- monoclinic GaO₃Sc in C2/m, monoclinic, under uniaxial strain of -3% in the [100] direction: DFT-PBEsol (remark: doubtful) hole mass (harmonic mean over directions) 1.253 m_e
- orthorhombic Ge₂N₂O in Cmc2₁, orthorhombic: DFT-r2SCAN hole mass (harmonic mean over directions) 1.470 m_e
- monoclinic zirconium(IV) sulfide (ZrS₂) in P2₁/c, monoclinic, under uniaxial strain of +1.5% in the [001] direction: DFT-PBEsol hole mass (harmonic mean over directions) 0.425 m_e, energy relative to the unstrained cell 0.845 meV/atom, uniaxial stress, positive in tension 1.017 GPa
- tetragonal hafnium titanate (HfTiO₄) in I4̄m2, tetragonal, (110) in-plane biaxial strain of +1.5%: RPBE (remark: doubtful) hole mass (harmonic mean over directions) 3.096 m_e
- monoclinic AlGa₂N₄Y in Pm, monoclinic: mBJ hole mass (harmonic mean over directions) 1.742 m_e
- perovskite potassium trifluorozincate in Pm3̄m, cubic, under uniaxial strain of -0.75% in the [001] direction: DFT-PBEsol (remark: doubtful) hole mass (harmonic mean over directions) 1.113 m_e, uniaxial stress, positive in tension -0.912 GPa
- monoclinic AlInN₂ in Cm, monoclinic: DFT-PBE (remark: doubtful) hole mass (harmonic mean over directions) 0.535 m_e
- monoclinic BrGeI₂Rb in Cm, monoclinic: PBE+D3(BJ) hole mass (harmonic mean over directions) 0.126 m_e
- Cd2AlIn3O8 in R-3m, +2.4% biaxial strain in the (0001) plane: DFT-PBE (remark: doubtful) hole mass (harmonic mean over directions) 1.738 m_e, energy relative to the unstrained cell 11.48 meV/atom
- monoclinic titanium orthosilicate (TiSiO₄) in C2, monoclinic, (100) in-plane biaxial strain of +1.5%: DFT-PBE hole mass (harmonic mean over directions) 1.583 m_e
- orthorhombic AlGa₃P₄ in Amm2, orthorhombic, under 4.5 GPa pressure: DFT (LDA) hole mass (harmonic mean over directions) 0.247 m_e
- monoclinic AlIn₃N₄ in Pm, monoclinic: mBJ hole mass (harmonic mean over directions) 0.487 m_e
- hexagonal MoS₄W in P6̄m2, hexagonal, (0001) in-plane biaxial strain of +1.5%: PBE+D3(BJ) hole mass (harmonic mean over directions) 0.620 m_e, energy relative to the unstrained cell 6.639 meV/atom, mean in-plane stress, positive in tension 4.168 GPa
- Pb6S5Se in P-3m1: DFT-PBE (remark: doubtful: the gap is so narrow that the bands may be inverted) hole mass (harmonic mean over directions) 0.101 m_e
- hexagonal Al₂SSe in P6̄m2, hexagonal: DFT (LDA) hole mass (harmonic mean over directions) 0.468 m_e, shear modulus (Hill average) 19.89 GPa, Young's modulus (Hill average) 49.90 GPa, elastic constant C11 108.5 GPa, elastic constant C12 28.82 GPa
- cubic Cl₆K₃La in Fm3̄m, cubic: vdW-DF-cx (remark: doubtful) hole mass (harmonic mean over directions) 2.622 m_e
- Al2PAs in R3m: DFT-PBEsol hole mass (harmonic mean over directions) 0.279 m_e, shear modulus (Hill average) 42.50 GPa, Young's modulus (Hill average) 108.2 GPa, elastic constant C11 144.2 GPa, elastic constant C12 51.21 GPa
- tetragonal CdSe₂Zn in P4̄m2, tetragonal, (001) in-plane biaxial strain of +2%: DFT-r2SCAN hole mass (harmonic mean over directions) 0.264 m_e, energy relative to the unstrained cell 3.133 meV/atom, mean in-plane stress, positive in tension 1.103 GPa
- trigonal InN₃Sc₂ in P3̄m1, trigonal, +2% biaxial strain parallel to (101̄0), zero out-of-plane strain: DFT-r2SCAN hole mass (harmonic mean over directions) 0.444 m_e, energy relative to the unstrained cell 14.16 meV/atom, mean in-plane stress, positive in tension 9.163 GPa
- trigonal BIn₅N₆ in P31m, trigonal: DFT-r2SCAN hole mass (harmonic mean over directions) 0.178 m_e, shear modulus (Hill average) 71.75 GPa, Young's modulus (Hill average) 187.6 GPa, elastic constant C11 258.5 GPa, elastic constant C12 119.5 GPa
- trigonal AlGa₂N₃ in P3m1, trigonal, ε = +3% along [112̄0], all other strain components zero: DFT-PBE hole mass (harmonic mean over directions) 0.483 m_e
- matlockite (ClFPb), under 2 GPa pressure: DFT-PBEsol (remark: doubtful) hole mass (harmonic mean over directions) 0.886 m_e
- monoclinic GeSi₂ in C2/m, monoclinic, under uniaxial strain of +1.5% in the [100] direction: DFT-r2SCAN hole mass (harmonic mean over directions) 0.191 m_e
- monoclinic hafnium orthosilicate (HfSiO₄) in P2, monoclinic, +3% shear deformation between [001] and [010]: RPBE (remark: doubtful) hole mass (harmonic mean over directions) 2.291 m_e